[r²SCAN+rVV10] Y8CAs3Te4 (space group R-3m): plasma frequency ωp = 3.31 eV, rms electron group velocity at EF = 5.50 ×10⁵ m/s, product of resistivity and mean free path = 25.7 ×10⁻¹⁶ Ω m², smallest intraband plasma frequency = 2.60 eV, ωp,max = 3.62 eV, resistivity–mean free path product along the best axis = 21.7 ×10⁻¹⁶ Ω m²
[r²SCAN] Ba2Au5Si2 (space group P4/mmm): plasma frequency ωp = 3.85 eV, rms electron group velocity at EF = 6.99 ×10⁵ m/s, product of resistivity and mean free path = 25.2 ×10⁻¹⁶ Ω m², smallest intraband plasma frequency = 2.57 eV, ωp,max = 4.35 eV, resistivity–mean free path product along the best axis = 20.7 ×10⁻¹⁶ Ω m²
[r²SCAN] La2HfCo9 (space group R-3m): plasma frequency ωp = 2.80 eV, rms electron group velocity at EF = 2.18 ×10⁵ m/s, product of resistivity and mean free path = 17.4 ×10⁻¹⁶ Ω m², smallest intraband plasma frequency = 2.69 eV, ωp,max = 2.99 eV, resistivity–mean free path product along the best axis = 17.3 ×10⁻¹⁶ Ω m²
[r²SCAN] GaNbS2 (space group P-6m2): plasma frequency ωp = 2.93 eV, rms electron group velocity at EF = 4.38 ×10⁵ m/s, product of resistivity and mean free path = 28.6 ×10⁻¹⁶ Ω m², smallest intraband plasma frequency = 2.69 eV, ωp,max = 3.04 eV, resistivity–mean free path product along the best axis = 27.2 ×10⁻¹⁶ Ω m²
[r²SCAN+rVV10] Sr2MnGaSe5 (space group Cmc21): plasma frequency ωp = 1.25 eV, rms electron group velocity at EF = 1.95 ×10⁵ m/s, product of resistivity and mean free path = 69.0 ×10⁻¹⁶ Ω m², smallest intraband plasma frequency = 0.99 eV, ωp,max = 1.46 eV, resistivity–mean free path product along the best axis = 50.7 ×10⁻¹⁶ Ω m²
[r²SCAN] BaPdIn3 (space group I4mm): plasma frequency ωp = 4.96 eV, rms electron group velocity at EF = 7.24 ×10⁵ m/s, product of resistivity and mean free path = 15.1 ×10⁻¹⁶ Ω m², smallest intraband plasma frequency = 4.35 eV, ωp,max = 5.24 eV, resistivity–mean free path product along the best axis = 13.3 ×10⁻¹⁶ Ω m²
[r²SCAN] Ba8PdPtAg2 (space group P2/m): plasma frequency ωp = 1.95 eV, rms electron group velocity at EF = 3.37 ×10⁵ m/s, product of resistivity and mean free path = 45.6 ×10⁻¹⁶ Ω m², smallest intraband plasma frequency = 1.72 eV, ωp,max = 2.16 eV, resistivity–mean free path product along the best axis = 37.4 ×10⁻¹⁶ Ω m²
[r²SCAN] Sr3Au4Sn7 (space group C2/m): plasma frequency ωp = 3.93 eV, rms electron group velocity at EF = 6.56 ×10⁵ m/s, product of resistivity and mean free path = 22.4 ×10⁻¹⁶ Ω m², smallest intraband plasma frequency = 3.44 eV, ωp,max = 4.22 eV, resistivity–mean free path product along the best axis = 19.9 ×10⁻¹⁶ Ω m²
[r²SCAN] La5CoRh (space group P21/m): plasma frequency ωp = 1.84 eV, rms electron group velocity at EF = 2.19 ×10⁵ m/s, product of resistivity and mean free path = 34.6 ×10⁻¹⁶ Ω m², smallest intraband plasma frequency = 1.33 eV, ωp,max = 2.40 eV, resistivity–mean free path product along the best axis = 22.1 ×10⁻¹⁶ Ω m²
[r²SCAN] YScHf2P4 (space group P2/m): plasma frequency ωp = 5.18 eV, rms electron group velocity at EF = 7.45 ×10⁵ m/s, product of resistivity and mean free path = 14.4 ×10⁻¹⁶ Ω m², smallest intraband plasma frequency = 4.99 eV, ωp,max = 5.36 eV, resistivity–mean free path product along the best axis = 13.6 ×10⁻¹⁶ Ω m²
[r²SCAN] YScIr (space group P-62m): plasma frequency ωp = 2.63 eV, rms electron group velocity at EF = 2.09 ×10⁵ m/s, product of resistivity and mean free path = 16.2 ×10⁻¹⁶ Ω m², smallest intraband plasma frequency = 2.52 eV, ωp,max = 2.85 eV, resistivity–mean free path product along the best axis = 14.3 ×10⁻¹⁶ Ω m²
[r²SCAN] MoNi8Ir2 (space group P-1): plasma frequency ωp = 2.96 eV, rms electron group velocity at EF = 1.97 ×10⁵ m/s, product of resistivity and mean free path = 12.5 ×10⁻¹⁶ Ω m², smallest intraband plasma frequency = 2.64 eV, ωp,max = 3.16 eV, resistivity–mean free path product along the best axis = 10.6 ×10⁻¹⁶ Ω m²